Compound  System  Functional  Remark  Smallest of the lattice parameters a, b and c [Å]  Intermediate lattice parameter [Å]  max(a, b, c) [Å]  Vf.u. [Å³]  Maximum displacement d_max from ideal sites [Å]
anatase TiO2 with 1 Pb for Ti and 2 F for O in 8 formula units  lowest arrangement found, stress-free, space group P-42m  r2SCAN+rVV10  not checked against measurements  3.788  3.788  10.560  37.88  0.90
α-PbO2-type TiO2 with 1 Gd for Ti and 1 Ta for Ti in 8 formula units  lowest arrangement found, stress-free, space group P1  r2SCAN+rVV10  not checked against measurements; the α-PbO2-type cell is partly reconstructed; the α-PbO2-type cell's phonons weren't tested  4.645  4.986  5.430  31.37  0.72
TiO2 (anatase, 8 f.u.) with Ti partially replaced by 1 In and 1 V  lowest arrangement found, stress-free, space group Cmm2  r2SCAN+rVV10  not checked against measurements  3.699  3.806  10.060  35.41  0.48
ilmenite-type CaZrO3  stress-free, space group R-3  r2SCAN+rVV10  not checked against measurements; the ilmenite-type cell's phonons weren't tested  5.570  5.570  15.113  67.67  0.07
α-PbO2-type TiO2 with 2 N for O and 1 O vacancy in 16 formula units  minimum-energy configuration among those examined, symmetry P1, at zero applied stress  r2SCAN+rVV10  not checked against measurements; the α-PbO2-type cell's phonons weren't tested  4.550  4.908  5.505  30.73  0.35
defective TiO2 (structure type α-PbO2) with 1 O missing and 2 Ti substituted by B in 8 f.u.  minimum-energy configuration among those examined, symmetry P1, at zero applied stress  r2SCAN+rVV10  not checked against measurements; the α-PbO2-type cell is probably only metastable; the α-PbO2-type cell is partly reconstructed; the α-PbO2-type cell's phonons weren't tested  4.526  4.853  5.519  30.21  1.82
α-PbO2-type TiO2 with 3 Te for Ti in 8 formula units  one quasi-random cell, stress-free, space group P1  r2SCAN+rVV10  not checked against measurements; the α-PbO2-type cell is partly reconstructed; the α-PbO2-type cell's phonons weren't tested  4.895  5.450  5.515  36.43  1.10
TiO2 (anatase, 8 f.u.) with Ti partially replaced by 1 Al and 1 V  minimum-energy configuration among those examined, symmetry P2, at zero applied stress  r2SCAN+rVV10  not checked against measurements  3.742  3.742  9.456  33.09  0.11
α-PbO2-type TiO2 supercell of 8 formula units with 1 Ti replaced by Sc and another 1 by Ta  minimum-energy configuration among those examined, symmetry C2, at zero applied stress  r2SCAN+rVV10  not checked against measurements; the α-PbO2-type cell's phonons weren't tested  4.598  4.946  5.542  31.50  0.17
anatase TiO2 with 1 Ta for Ti and 1 N for O in 8 formula units  lowest arrangement found, stress-free, space group Cm  r2SCAN+rVV10  not checked against measurements  3.779  3.815  9.612  34.64  0.08
aluminum- and tantalum-doped TiO2 anatase (4 Al and 4 Ta in place of titanium in 8 formula units)  lowest-energy configuration found, relaxed to zero stress, space group P2/c  r2SCAN+rVV10  not checked against measurements  3.763  3.763  9.574  33.90  0.10
α-PbO2-type TiO2 supercell of 8 formula units with 2 Ti replaced by Al and another 2 by Sb  lowest-energy configuration found, relaxed to zero stress, space group C2/c  r2SCAN+rVV10  not checked against measurements; the α-PbO2-type cell's phonons weren't tested  4.492  4.918  5.475  30.24  0.13
4H hexagonal CaHfO3  stress-free, space group P31c  r2SCAN+rVV10  not checked against measurements; the 4H hexagonal cell's phonons weren't tested  5.635  5.635  10.011  68.83  1.23
S-substituted anatase TiO2 (1 S on O sites per 8 formula units)  sp. gr. P1, zero external stress  r2SCAN+rVV10  not checked against measurements  3.778  3.849  9.660  35.12  0.81
α-PbO2-type TiO2 co-doped with 1 Y on Ti sites and 1 F on O sites in 16 formula units  minimum-energy configuration among those examined, symmetry P1, at zero applied stress  r2SCAN+rVV10  not checked against measurements; the α-PbO2-type cell's phonons weren't tested  4.585  4.930  5.514  31.16  0.34
defective TiO2 (structure type α-PbO2) with 1 O missing and 2 Ti substituted by Lu in 8 f.u.  minimum-energy configuration among those examined, symmetry P1, at zero applied stress  r2SCAN+rVV10  not checked against measurements; the α-PbO2-type cell is probably only metastable; the α-PbO2-type cell is partly reconstructed; the α-PbO2-type cell's phonons weren't tested  4.686  5.043  5.325  31.37  0.89
magnesium- and tantalum-doped TiO2 anatase (1 Mg and 2 Ta in place of titanium in 16 formula units)  lowest-energy configuration found, relaxed to zero stress, space group P-4m2  r2SCAN+rVV10  not checked against measurements  3.793  3.793  9.627  34.62  0.15